Simulation summary

Task: estimate the r2SCAN result for interstitially incorporated Ni in amorphous LaAlO3 (charge state +1, averaged over the lowest-energy site in each cell) (remark: this method missed its lab check; a learned potential made the glass).
Answer: shortest interatomic distance from Ni 1.99 Å

Q: What does PBEsol give for Ni on Mo's site at the ⟨100⟩ edge dislocation in Mo (Im-3m) (Burgers vector ⟨100⟩, line along ⟨011⟩, glide plane (011), one defect per 8.9 Å of line)?
A: The shortest interatomic distance to Ni in the bulk crystal is 2.71 Å and the Löwdin partial charge of Ni in bulk material is 0.43 e.

Task: estimate the r2SCAN result for Si-site Ni at the Si-core 90° partial (Shockley type, basal plane) in silicon carbide (P6_3mc, no. 186) (4H polytype, Burgers vector 1/3⟨1-100⟩, line along ⟨11-20⟩, glide plane (0001), core structure: glide set, with the single-period reconstruction, one defect per 12.3 Å of line).
Answer: shortest interatomic distance from Ni in the bulk crystal (charge state -1) 1.97 Å, net charge on the nickel atom from Löwdin population analysis, for the bulk defect with total charge -1 1.12 e and Hirshfeld magnetic moment of Ni in the bulk in charge state -1 1.58 μ_B

Task: estimate the r2SCAN result for interstitial Ni at the In core of the 90° Shockley partial in InP (F-43m) (Burgers vector 1/6⟨112⟩, line along ⟨110⟩, glide plane (111), core structure: glide set, with the double-period reconstruction, one defect per 16.7 Å of line).
Answer: shortest interatomic distance from Ni in the bulk crystal (charge state +1) 2.27 Å, net charge on the nickel atom from Löwdin population analysis, for the bulk defect with total charge +1 0.66 e and Hirshfeld magnetic moment of Ni in the bulk in charge state +1 0.64 μ_B

Task: estimate the r2SCAN result for Ni on Ga's site at the Ga core of the Lomer edge dislocation in GaAs (F-43m) (Burgers vector 1/2⟨110⟩, line along ⟨110⟩, glide plane (001), core structure: 5/7 ring, one defect per 16.0 Å of line) (remark: the crystal between the cell's cores is strongly sheared).
Answer: shortest bond length of Ni at the dislocation core in the -1 charge state 2.32 Å, Löwdin charge on Ni at the dislocation core in charge state -1 0.78 e, local magnetic moment of Ni at the dislocation core, charge state -1 (Hirshfeld partitioning) 1.21 μ_B, distance of the lowest-energy site from the dislocation core centre, charge state -1 9.0 Å and excess Voronoi volume, in the undecorated dislocation core, of the lowest-energy site for defect charge -1 1.5 %

Q: What does r2SCAN give for Ni_i at the 90° Ga-core Shockley partial in gallium phosphide (F-43m, no. 216) (Burgers vector 1/6⟨112⟩, line along ⟨110⟩, glide plane (111), core structure: glide set, with the double-period reconstruction, one defect per 15.4 Å of line)?
A: The shortest interatomic distance from Ni in the bulk crystal (charge state 0) is 2.26 Å, the net charge on the nickel atom from Löwdin population analysis, for the bulk defect with total charge 0 is 0.52 e and the bulk defect relaxation volume (q = 0) is 6.0 Å³.

Q: What does r2SCAN give for interstitially incorporated Ni in amorphous Zr2Al2O7 (charge state +3, averaged over the lowest-energy site in each cell) (remark: this method missed its lab check; a learned potential made the glass)?
A: The shortest interatomic distance from Ni is 1.83 Å.